DFT results

We ran RPBE on the (111) surface of NiCu12Ga3 in Im-3m (slab: large) and found that its RPBE-calculated hydrogen adsorption energy ΔE_H* is -0.31 eV, its RPBE-calculated adsorption energy E_ads for CH3 is 1.06 eV and its RPBE-calculated ΔE_ads(H) − ΔE_ads(CH3) is -1.37 eV.

We ran DFT (r2SCAN) on Co8N in #225 and found that its magnetic moment per atom is 1.5 μ_B/atom.

We ran hybrid DFT (HSE06) on Cu2SiO3 in #111 and found that its computed E_g (direct) is 3.32 eV, its mass per unit volume is 2.12 g cm⁻³ and its formation energy with respect to competing phases is 64 meV per atom.

When B2SO6 in #72 is calculated with diffusion Monte Carlo on cohesion (with LDA's fixed nodes), the E_coh (DMC) is 5.47 eV/atom.

When the (132) surface of Lu2Si2O7 in C2/m is calculated with r2SCAN+rVV10, the specific surface energy is 1.5 J m-2.

We ran DFT (r2SCAN) on a (11-21)-oriented ScPtIn surface in #189 and found that its r²SCAN adsorption energy E_ads of molecularly adsorbed CH4 is -0.20 eV.

We ran r2SCAN+rVV10 on Rb2SrHfO4 in #13 and found that its mass per unit volume is 6.17 g cm⁻³, its formation energy with respect to competing phases is 5 meV per atom and its E_coh is 5.52 eV/atom.

When a (100)-oriented TiTa3Si2 surface in #65 is calculated with DFT (r2SCAN), the specific surface energy is 2.8 J m-2.

We ran DFT (r2SCAN) on CaTm2Ru2 in #139 and found that its volume is 22 Å³ per atom.

When LiAgCaZrF8 in #5 is calculated with hybrid DFT (HSE06), the magnetic moment per atom is 0.0 μ_B/atom.

We ran DFT (r2SCAN) on Ti8Co17Al7 in #225 and found that its incompressibility is 182 GPa.

We ran DFT (r2SCAN) on Ba2Zr3Ir7Pt2Al5 in #38 and found that its volume is 18 Å³ per atom.

When Ru2TaIn in #225 is calculated with r2SCAN+rVV10, the mass per unit volume is 13.16 g cm⁻³, the formation energy with respect to competing phases is -100 meV per atom and the E_coh is 6.53 eV/atom.

We ran r2SCAN+rVV10 on Sr3SnS4 in Pmmm and found that its mass per unit volume is 3.98 g cm⁻³, its formation energy with respect to competing phases is 40 meV per atom and its E_coh is 4.66 eV/atom.

When a (112)-oriented Sr4GeTe2 surface in #122 is calculated with r2SCAN+rVV10, the specific surface energy is 0.7 J m-2.

We ran DFT (r2SCAN) on TaSb3O10 in P1 and found that its mass per unit volume is 7.17 g cm⁻³, its formation energy with respect to competing phases is -6 meV per atom and its E_coh is 4.95 eV/atom.

We ran r2SCAN+U on the (210) surface of TiP2O7 in Pa-3 (on: cation) and found that its E_ads(H2O) on a metal or metalloid ion is -3.80 eV, its E_ads(NH3) on a metal or metalloid ion is -3.01 eV and its relative energy of adsorption ΔE_ad(H2O) − ΔE_ad(NH3) at a surface metal or metalloid ion is -0.79 eV.

When ThTeSe in #62 (elements: metals) is calculated with DFT (r2SCAN) (remark: another defect is cheaper), the lowest E_f (antisite pair) is 8.37 eV.

When ScOF in #166 is calculated with r2SCAN+rVV10, the formation energy from the elements is -4.1 eV/atom.

We ran DFT (r2SCAN) on Ta2WS6 in #8 and found that its volume is 20 Å³ per atom.

When a (01-15)-oriented Al2SiO surface in #166 is calculated with DFT (r2SCAN), the ionisation energy is 4.8 eV.

We ran DFT (r2SCAN) on K23Tl(CN2)12 in #8 and found that its magnetic moment per atom is 0.0 μ_B/atom.

When a (10-1)-oriented Ge3Te2O12 surface in #14 is calculated with DFT (r2SCAN), the ionisation energy is 7.2 eV.

When Ra2Nb4O7 in #139 is calculated with DFT (r2SCAN), the magnetic moment per atom is 0.0 μ_B/atom.